Calculated properties

With r2SCAN+rVV10, we obtain for a surface Zn atom (bonded to 3 O, and to N of the adsorbate; 1.6 Å below the adsorbate-free surface's top heavy atom) beside intact adsorbed In(NMe2)3 on clean a-InGaZnO₄ slab (0.86 nm⁻² coverage) (remark: one small patch, and a learned potential made the glass) a shortest bond length Zn-O of 1.95 Å, a longest bond length Zn-O of 2.00 Å and a bond length Zn-N (to the adsorbate) of 2.03 Å.